With PBE0-D3(BJ)//ωB97X-D3(BJ), we obtain for the oxidative addition reaction W(CO)5 + CH4 → WH(CH3)(CO)5 in the gas phase (remark: the same calculation in ωB97M-V missed its lab check on activation energies) a ΔH‡ (298 K, singlet path, vs. separated reactants) of 78.1 kJ/mol.